Within r2SCAN meta-GGA, orthorhombic ScMgGaAl in Pmmm, #47 is found to have an E$_{form}$ of -0.42 eV atom⁻¹.
monoclinic Rb$_2$Y$_2$PaS$_6$ in C2/m, #12 was studied in r2SCAN+rVV10, where its μ$_{0M}$ equals 0.036 T.
Within r2SCAN shifted to the HSE06 gap, Cu3TaTeS3 in R3m is found to have a computed offset of the absorption onset above the band gap of 0.63 eV, a direct absorption onset at α = 10 μm⁻¹ of 3.17 eV, a coefficient of direct absorption for 589 nm light of 0.00 per μm and a maximum theoretical PV efficiency for a 0.5-micrometer-thick absorber (direct absorption only) of 2.9 %.
YBiO2Se in P21/m was studied in r2SCAN meta-GGA, where its number of electrons in occupied 2p states per O atom equals 4.9, its normalized first moment of the occupied O 2p projected density of states about the VBM equals -3.54 eV, its number of electrons in occupied 4p states per Se atom equals 4.8 and its normalized first moment of the occupied Se 4p projected density of states about the VBM equals -1.35 eV.
Within r2SCAN meta-GGA, Ca2Ru2Si2C in C2/m is found to have an interband imaginary permittivity ε″ at 0.5 eV of 19, an interband imaginary permittivity ε″ at 0.75 eV of 21, an interband imaginary permittivity ε″ at 1 eV of 21, an interband imaginary permittivity ε″ at 1.25 eV of 16, an interband imaginary permittivity ε″ at 1.5 eV of 16 and an interband imaginary permittivity ε″ at 2 eV of 13.
tetragonal Au$_5$GeBi in P4/mmm, #123 was studied in r2SCAN meta-GGA, where its computed band gap with SOC equals 0.00 eV.
hexagonal CaCu$_2$Ga$_3$ in P6/mmm, #191 was studied in r2SCAN meta-GGA, where its mean Bader charge on calcium atoms equals 1.37 e, its mean Bader charge on copper atoms equals -0.34 e and its mean Bader charge on gallium atoms equals -0.23 e.
Within r2SCAN+rVV10, triclinic C$_{18}$H$_{20}$CdN$_6$O$_8$ in P-1, #2 is found to have a mean Bader charge on cadmium atoms of 1.39 e, a mean Bader charge on carbon atoms of 0.45 e, a mean Bader charge on oxygen atoms of -1.27 e, a mean Bader charge on nitrogen atoms of -0.99 e and a mean Bader charge on hydrogen atoms of 0.33 e.